1. a-InGaZnO₄ at a low density of 5.24 g/cm³, Ga atom (bonded to 5 O; 2.04 Å from the defect) at an O vacancy holding one H (charge +1; as H on metal; the missing O was bonded to 2 In and 1 Ga; nearest metals In at 2.0 Å, Ga at 2.0 Å, In at 2.1 Å, Ga at 3.0 Å and In at 3.5 Å): HSE06 on r²SCAN geometries (remark: such values missed their lab check; a learned potential made the glass; the sign means little, as η is near 1) ⁷¹Ga quadrupole coupling C_Q (eQV_zz/h) -11.0 MHz